First-principles data

Task: estimate the PET-OMat-S (machine-learned potential) result for Ca5In (space group P-1).
Answer: V/N 37.7 Å³ per atom

Task: estimate the r²SCAN result for InAlAsSb (100) (space group Pmmn) (slab thickness = 22.5 Å) (remark: doubtful).
Answer: density of states within about 0.2 eV of the Fermi energy 0.334 states/eV per atom

Q: What does HSE give for HfNb₂Si₂ (101) (space group P4/mbm) (slab thickness = 10.8 Å)?
A: The work function is 3.61 eV.

Task: estimate the HSE result for cobalt on the iron site in CuAl2-type FeGe₂ (site fraction 1/8).
Answer: density of states within about 0.4 eV of the Fermi energy 0.242 states/eV per atom, spin polarisation in the vicinity of the Fermi level 35.75 %, total spin magnetic moment of the cell 17.58 Bohr magnetons and highest spin moment of any atom 2.891 Bohr magnetons